Crystal  Space group  Case  Theory  Remark  Formation energy [eV]
HfZrCGe  P-6m2  neutral Ge vacancy (next to 6 Zr), 32-atom cell, from the pure elements  HSE06  doubtful: it includes the strain energy of another functional's geometry  2.3
Cd₄MgSe₂Te₃  Cm  neutral point defect V_Cd (next to 4 Te), 30-atom cell, from the pure elements  r2SCAN+rVV10  doubtful: it includes the strain energy of another functional's geometry  2.9
Ge₃Ni₆Pt₂Si₅  Pm  neutral point defect V_Si (site 4 of 5), 32-atom cell, from the pure elements  GGA-PBEsol  -  2.3
magnesium cadmium zinc oxide (MgCdZnO₃)  P4̄m2  neutral point defect V_Zn, 48-atom cell, from the pure elements  r²SCAN  -  6.2
At₂Mn  C2/m  neutral point defect Mn_At, 36-atom cell, Mn-rich  HSE06  doubtful: it includes the strain energy of another functional's geometry  3.3
hafnium niobium molybdenum nitride (Hf₃NbMo₂N₆)  R3  neutral point defect V_N (site 1 of 2), 48-atom cell, from the pure elements  r²SCAN  -  3.7
C₃Ge₂Si₃  Amm2  neutral point defect Geᵢ, 32-atom cell, from the pure elements  r²SCAN  doubtful: it includes the strain energy of another functional's geometry  4.4
barium copper phosphide (Ba₃Cu₄P₄)  P3̄m1  neutral point defect V_P (4-fold site), 33-atom cell, from the pure elements  r²SCAN  -  0.5